First-principles data

Compound & System & Functional & Density of states within about 0.4 eV of the Fermi energy [states/eV per atom] \\
\hline
L21 Ni$_2$CuSb & V$_{\mathrm{Cu}}^{0}$ defect, 32 atoms per supercell & vdW-DF3-opt1 & 0.555 \\